Compound, Theory, Remark, Result
P63/mmc Ta4AlC3(0001) on C2/m Lu2Si2O7(110), r2SCAN+rVV10 with HSE06 band edges, this method failed a lab check: a barrier's change between two metals on one substrate, electron Schottky barrier 1.62 eV; hole Schottky barrier 5.11 eV
"MgF2(110) (P4_2/mnm) on Ge(100) (Fd-3m), coincidence cell 2", r2SCAN+rVV10, -, work of separation 0.585 J m⁻²; shortest nearest-neighbor distance across the interface 2.07 Å; interface dipole Δ 0.115 eV
Pb0.5Ba0.5TiO3/Na0.5K0.5NbO3 interface (substrate: KSbO3(001)), a dielectric-dependent hybrid+SOC, -, valence band offset ΔE_v (positive if lower in Na0.5K0.5NbO3) 0.796 eV; calculated band gap E_g of Pb0.5Ba0.5TiO3 2.55 eV; calculated band gap E_g of Na0.5K0.5NbO3 3.01 eV
VTc(111) (Pm-3m) on Cu(111) (Fm-3m), r2SCAN+rVV10, -, work of separation 3.57 J m⁻²; shortest nearest-neighbor distance across the interface 2.39 Å; ΔΦ (VTc relative to Cu) -0.685 eV
Pr2O3(0001) (P-3m1)/AgCd2GaS4(010) (Pmn2_1) interface, r2SCAN+rVV10 with HSE06 band edges, 4f levels left out, valence band offset ΔE_v (positive if lower in AgCd2GaS4) -0.934 eV; conduction band offset ΔE_c (positive if lower in AgCd2GaS4) 2.04 eV
interface between W(110) and MgO(110), r2SCAN+rVV10 with HSE06 band edges, -, electron Schottky barrier 2.45 eV
TaMoN(001) (P4/nmm) on ZnS(110) (F-43m), r2SCAN+rVV10, -, shortest nearest-neighbor distance across the interface 2.65 Å; interface dipole Δ -1.96 eV
"Sb2Te3(0001) (R-3m)/AgGaTe2(110) (I-42d) interface, coincidence cell 2", r2SCAN+rVV10 with HSE06 band edges, -, valence band offset ΔE_v (positive if lower in AgGaTe2) 0.467 eV; conduction band offset ΔE_c (positive if lower in AgGaTe2) -0.380 eV